DFT results

A neutral Al atom on Ga's site in H-covered GaN(0001)-2×2 with N adatoms (1.05 nm² cell) was studied in r²SCAN+rVV10, where its mean length of the Al atom's bonds to the host (in the top atomic layer (a covered site)) equals 1.87 Å, its mean length of the Al atom's bonds to the host (in the top atomic layer (a site that bears an adatom)) equals 1.94 Å, its bond length averaged over all bonds from a third-atomic-layer Al atom to the host lattice equals 1.89 Å and its mean length of the Al atom's bonds to the host (in the fifth atomic layer) equals 1.89 Å.